DFT results

| formula | space group | case | functional | remark | surface energy γ [J/m2] |
|---|---|---|---|---|---|
| KBaHgSb | F-43m | (110) slab, 11.6 Å thick | DFT (PBEsol) | - | 0.36 |
| IrCo6Ni5 | Immm | (001) surface, 5.2 Å film | PET-OMat-S (machine-learned potential) | - | 2.50 |
| ordered PbS0.6Te0.4 | R-3m | (010) slab, 8.7 Å thick | DFT-LDA | doubtful: it includes the strain energy of another functional's geometry | 0.39 |
| Zr4GeC2S | P-6m2 | (11-20) surface, 6.7 Å film | DFT (PBEsol) | - | 2.30 |
| Pt2CuIn4 | R-3m | (11-20) slab, 6.4 Å thick | MACE-MPA-0 (machine-learned potential) | - | 0.70 |
| Rh5Pt4 | I4/mmm | (001) slab, 7.7 Å thick | DFT (PBEsol) | - | 2.55 |
| Ti2Mo6Al | C2/m | (001) slab, 9.6 Å thick | r2SCAN meta-GGA | - | 2.78 |
| ZrNb2Mo | P4/mmm | (110) slab, 6.8 Å thick | HSE06 hybrid DFT | doubtful: it includes the strain energy of another functional's geometry | 2.19 |
| lanthanum monoxide | I-43m | (110) slab, 10.5 Å thick | r2SCAN+D3(BJ)-ATM | - | 0.83 |
| NbCrTe5 | P21/m | (010) slab, 9.6 Å thick | PET-OMat-S (machine-learned potential) | - | 0.55 |
| Y3Pd2Sn3 | P-62m | (10-10) slab, 13.1 Å thick | r2SCAN+SOC | doubtful: it includes the strain energy of another functional's geometry | 1.33 |
| Hf5Zn3 | P4/mmm | (110) slab, 4.5 Å thick | HSE06 hybrid DFT | doubtful: it includes the strain energy of another functional's geometry | 1.98 |